DFT results

Calculations on Cd2YSbO6 (R3) with vdW-DF3-opt2 yield a calculated smallest direct gap of 1.856 eV.
Calculations on AuBi (Cmcm) with vdW-DF yield a volume of 28.8 Å³/atom.
With N12-SX, we obtain for monoclinic Y2AlInO6 (Cm) (under biaxial strain of -1% in the (100) plane) a calculated smallest direct gap of 4.731 eV.
With DFT (LDA), we obtain for PdAl (R-3m) a calculated band gap of 0.00 eV.
Calculations on BaLaNi2Sb2 (P-3m1) with TPSS yield a density of states within about 0.2 eV of the Fermi level of 0.609 states/eV per atom.
With SCAN, we obtain for tetragonal Mg3Cu2In (P4/mmm) (under biaxial strain of -0.75% in the (001) plane) a density of states within about 0.2 eV of the Fermi level of 0.283 states/eV per atom.
With DFT-r2SCAN, we obtain for monoclinic Zn2Y2Cu2As3P (Cm) (remark: without LO-TO splitting) a top optical phonon of 287 cm-1.
With r2SCAN+SOC, we obtain for tetragonal Ba2Y2Li3Ag (I4mm) a density of states within about 0.4 eV of the Fermi level of 0.994 states/eV per atom and an energy of mixing from BaYAg2 and BaYLi2 in the P4/mmm structure of -10.17 meV/atom.
Calculations on tetragonal Ag2MgI4 (P-42m) with PET-MAD-S 1.6 (machine-learned potential) yield a bulk modulus of 15 GPa.
With DFT (LDA), we obtain for monoclinic PbB2Se3S (C2) a volume of 20.2 Å³/atom.
With DFT-PBEsol, we obtain for monoclinic Mg2Zn3Se3S2 (Cm) a volume of 22.4 Å³/atom.
With DFT-r2SCAN, we obtain for Au2ZnGeSe4 (I-42m) a lowest optical phonon at the zone centre (negative if imaginary) of -37.92 cm⁻¹.
With DFT-PBEsol, we obtain for monoclinic KBaBO3 (C2/m) (remark: doubtful) a hole mass (harmonic mean over directions) of 3.665 m_e.
With DFT-r2SCAN, we obtain for monoclinic LaInO3 (P2_1/m) a bulk modulus of 91 GPa.
With PET-MAD-S 1.6 (machine-learned potential), we obtain for rhombohedral SrHg2As2 (R-3m) (remark: doubtful: the cell is unstable against strain in DFT) an elastic constant C11 of 94.80 GPa, an elastic constant C12 of 26.06 GPa, an elastic constant C13 of 2.75 GPa, an elastic constant C33 of 25.01 GPa and an elastic constant C44 of -13.81 GPa.
With DFT-r2SCAN, we obtain for hexagonal Cu3Sn (P6_3/mmc) ([1-100]–[11-20] shear strain: +0.75%) a lowest optical phonon at the zone centre (negative if imaginary) of 85.61 cm⁻¹.
With OFR2, we obtain for HgZn3STe3 (R3m) a volume of 27.2 Å³/atom.
Calculations on Ba2Zn2SiGa (P-6m2) with PET-MAD-S 1.6 (machine-learned potential) yield a shear modulus (Hill average) of 20.60 GPa, a Young's modulus (Hill average) of 52.48 GPa, an elastic constant C11 of 74.69 GPa, an elastic constant C12 of 27.62 GPa, an elastic constant C13 of 27.92 GPa and an elastic constant C33 of 43.60 GPa.
Calculations on rhombohedral BaZn2Al (R-3m) with DFT (LDA) yield a volume of 23.0 Å³/atom.
Calculations on orthorhombic BaPb3Te4 (Cmmm) with PET-MAD-S 1.6 (machine-learned potential) yield an energy of formation of -0.91 eV/atom.
With DFT-r2SCAN, we obtain for BaCu4As2 (Cmmm) (-1.2% biaxial strain in the (100) plane) a lattice constant a of 4.114 Å, a lattice constant b of 15.15 Å, a lattice constant c of 4.075 Å, a density of 7.079 g/cm³, a mean distance to the nearest neighbour of 2.534 Å and a shortest distance from Ba to its first shell of neighbours of 3.407 Å.
With WC, we obtain for rhombohedral CdCo3O4 (R-3m) (remark: not the ground state) a volume of 10.0 Å³/atom.
With r2SCAN+D3(BJ), we obtain for triclinic SAt (P-1) (in the unit cell of SeAt) a lowest optical phonon at the zone centre (negative if imaginary) of -57.15 cm⁻¹.
Calculations on monoclinic Be2Zn2TeS3 (Pm) with SG4 yield a highest zone-centre vibration of the computed cell of 579.8 cm⁻¹ and an energy of mixing from BeZnTe2 and BeZnS2 in the Pmn21 structure of 45.74 meV/atom.